Calculated properties

- ordered Ga<sub>0.125</sub>Al<sub>0.875</sub>N [Cm], P atom occupying a Ga lattice site (PGa), atomically ordered alloy: DFT (r2SCAN) nearest-neighbor P-N distance (charge state -2) 1.82 Å, off-centre displacement of the P atom at charge -2 0.60 Å